Simulation summary

Crystal; Space group; System; Method; Total spin moment per cell [μ_B]; Maximum site-projected spin moment [μ_B]
Y2CoS2Te2O14; P-1, #2; La(Y), on 1 of 4 sublattice sites; PBEsol; 6; 2.524
CsC2O2; C2/m, #12; B(C), on 1 of 16 sublattice sites; LDA; 1; 0.125
HgMnF6; R-3; neutral Hg vacancy, 32-atom cell; PBEsol; 10; 2.437
ScInCrF6; C2; neutral F interstitial, 27-atom cell; PBEsol; 11; 3.183